Simulation summary

compound, system, theory, remark, result
AlN (aluminium nitride), "As_N center, charge +3, spin 1/2, about C1 symmetry, nucleus: N with 4 Al at 1.83 to 1.92 Å, 3.19 Å from the atom with the most spin, mean of 2 alike", hybrid DFT (HSE06), -, ¹⁴N HFC principal value Aii (lowest in magnitude) 4.88 MHz; nitrogen-14 hyperfine interaction tensor eigenvalue with the middle absolute value 4.91 MHz; A(¹⁴N) principal value (largest in magnitude) 17.5 MHz; core-polarization correction to the ¹⁴N Fermi-contact hyperfine coupling -4.11 MHz
solid Al2(NHtBu)2Cl4, "molecular crystal, space group P21/c, 2 formula units per primitive cell, hypothetical packing copied from the Ga analogue", rev-vdW-DF2, -, ρ_calc 1.427 g/cc; unit cell dimension along the unique axis 11.748 Å; lowest non-acoustic phonon frequency at the Gamma point 41 1/cm
wurtzite AlN alloyed with Lu at 41.7% of the cation sites, "σ = 0, Al28Lu20N48 SQS (one configuration), homogeneous P reversal, wurtzite → h-BN-like → inverted wurtzite", r²SCAN+rVV10, -, volume per cation site at the transition state 24.40 Å^3; c/a ratio in the transition-state geometry 1.265; computed electronic band gap (at the transition state) 1.74 eV
Zn at the [001] Σ13 (320) symmetric tilt grain boundary in fcc Cu, one solute per 0.69 nm² of boundary area, DFT (r2SCAN), not checked against measurements, "free-surface segregation energy, ΔE_seg^FS, relative to substitutional solute in bulk Cu, for the lowest-energy site on either fracture surface (negative = segregation favored) -0.32 eV"
4H-carborundum, "O_C center, at the h site of C, total magnetic moment 0 μ_B for q = +2 and 1 μ_B for q = +1", HISS, -, "offset ΔQ of the potential energy curve minima for charge states +2 and +1 2.45 amu^½ Å; largest atom displacement on changing charge state, +2/+1 0.49 Å"
alpha-quartz silicon(IV) oxide, "Be_Si center, ground-state structure at each charge state q", HSEsol, the spin is unsure; depends on the cell's size; not checked against measurements, "defect relaxation volume for q = 0 9.7 Å^3; slope of the defect formation energy versus biaxial strain in the (001) plane (tensile positive) for charge state 0 -81 meV/%; lowest slope of formation energy vs. tensile strain among defect orientations, uniaxial stress along [100], charge 0 -61 meV/%; strain derivative of the defect formation energy for uniaxial stress along [100] (tensile strain positive), charge state 0, maximum over defect orientations 10 meV/%"
H_i in a-In-Zn-O (In:Zn = 2:1), "168-atom cell, configuration 1", hybrid DFT (HSE06), "a learned potential made the glass; the activation energy is too high, to judge by measurements", "long-range diffusion barrier relative to the most stable site, q = +1 1.35 eV"
elementary step C2H2* + O* → CHC* + OH* on Rh(111), -, optB88-vdW//rev-vdW-DF2, not checked against measurements, "reaction energy E_rxn, non-interacting separate adsorbates 0.65 eV"
first transition state in the aqueous cleavage of the Si-O bond of Si(OH)2F-OSiH3 (a cluster model of SiO2) by HF with acetic acid, "3 further explicit waters, etchant at 1 mol/L, its parts already together, associative path; at this point: Si-F forms", ωB97M-V/SMD//B3LYP-D4, -, Si–O(leaving group) Wiberg bond index 0.75; IAO-derived charge of the silicon center 1.97 e; IAO charge q(O) of the leaving atom -1.01 e; Wiberg bond order (WBO) of the forming silicon–fluorine bond 0.14
baddeleyite-type hafnium(IV) oxide, "Sn_Hf center, charge -1, spin 1/2, about C1 symmetry, nucleus: O with 3 Hf at 2.09 to 2.21 Å and 1 Sn at 2.36 Å, 2.36 Å from the atom with the most spin", hybrid DFT (HSE06), this charge is never the stable one, a_iso(¹⁷O) -61.5 MHz; anisotropic ¹⁷O hyperfine coupling constant b (A∥ = a + 2b) -6.15 MHz; quadrupolar coupling constant χ of oxygen-17 -1.34 MHz; asymmetry parameter of the electric-field-gradient (EFG) tensor 0.19; integrated spin magnetization in the atom's Voronoi volume 0.056 electrons; atomic s spin population ρs (PAW sphere) 0.007 electrons
gas-phase ion-pair formation e⁻ + MoO2Cl2(OMe2) → MoO2Cl2⁻ + Me2O⁺ + e⁻, -, r²SCAN-D4//ωB97X-D3(BJ), not checked against measurements, thermodynamic energy threshold E_thr at 0 K 7.50 eV
interstitial molecular O2 in low-density amorphous InGaZnO4 (ρ = 5.53 g/cm³), "site by a void, relaxed structure for q = 0: triplet O2, zero metal coordination on each O", HISS, "a learned potential made the glass; not checked against measurements, and a related check on crystals missed; one site in one model", (−2/0) defect level below the bottom of the conduction band 0.57 eV; (−1/0) defect level below the bottom of the conduction band 0.23 eV; (−2/−1) defect level below the bottom of the conduction band 0.91 eV
gas-phase reaction Hf(CH3O)3Cp + B(OH)(OSiH3)2 → Hf(OB(OSiH3)2)(CH3O)3 + CpH, second reactant: a molecular model of boron's hydroxyl; surface modeled: silica, transition-state theory with Eckart tunneling on r²SCAN-D4//ωB97X-D3(BJ), "not checked against measurements; another of the model's groups binds in the highest saddle, which may lie too low; part of the path wasn't followed, so the barrier may be higher", log10 k_HPL at 100 °C (k in cm³/molecule/s) -21.3; log10 k_HPL at 200 °C (k in cm³/molecule/s) -20.4; log10 k_HPL at 300 °C (k in cm³/molecule/s) -19.8; log10 k_HPL at 400 °C (k in cm³/molecule/s) -19.3
free-standing (010) slab of monoclinic (P21/c) ZrO2 with 6 cation layers, "2 O per face in a 27 Å² surface unit cell, each replaced with 2 F", r²SCAN+rVV10, not checked against measurements, surface stress along the 5.13 Å cell edge (tensile positive) 0.15 N/m; surface stress σs perpendicular to the 5.13 Å cell vector (negative if compressive) -0.83 N/m; magnitude of the surface stress fxy (x along the 5.13 Å cell edge) 0.30 N/m
adlayer of RuCp on Al-terminated RuAl(100), surface cell area 1.61 nm², rev-vdW-DF2, the program warned about an electronic state, WF at 4.3 per nm² 3.90 eV; layer-averaged Bader charge of the adsorbates at a surface density of 4.3 nm⁻² -1.39 e
Pb substitutional at the S site of freestanding single-layer 2H-MoS2, -, rev-vdW-DF2, such values missed their lab check, "(−1/0) defect level above the top of the valence band 1.36 eV; (−1/0) defect level below the bottom of the conduction band 0.37 eV; Fermi-level position of the 0/-1 charge-state transition, with the vacuum level as zero -4.80 eV; (−2/−1) defect level above the top of the valence band 2.31 eV; (−2/−1) defect level below the bottom of the conduction band -0.58 eV; Fermi-level position of the -1/-2 charge-state transition, with the vacuum level as zero -3.85 eV"